When the band of the Si-C stretch of CH bonded to C and Si (mixed with the motion of the slab's own bonds; 2 modes per cell) at the reacting site after the step C2H2(g) → C2H2* (at the two atoms of one dimer (bare Si and bare Si)) on Si(001)-(2×1) slab with the remaining surface sites passivated by hydrogen (lateral cell size 2.4 nm²) is calculated with rev-vdW-DF2 (remark: the product may have lower forms), the intensity-weighted band center in the harmonic approximation is 688 cm⁻¹.